Simulation summary

| Compound | Space group | Method | Result |
|---|---|---|---|
| Ru3Pt | Imm2 | GGA-PBEsol | mean distance from Pt to its 12 nearest neighbours 2.692 Å |
| Ti3CoPt2GeSi2 | Amm2 | GGA-PBEsol | mean distance from Pt to its 12 nearest neighbours 2.750 Å |
| FePd2Pt | Fmmm | GGA-PBE | mean distance from Pt to its 12 nearest neighbours 2.750 Å |
| RuPt3Ni2 | C2/m | GGA-PBEsol | mean distance from Pt to its 12 nearest neighbours 2.668 Å |
| NiPtPdAu | Cm | GGA-PBE | mean distance from Pt to its 12 nearest neighbours 2.790 Å; mean distance from Ni to its 12 nearest neighbours 2.767 Å |
| MnFePdNi2Pt3 | Amm2 | GGA-PBE | mean distance from Pt to its 12 nearest neighbours 2.694 Å |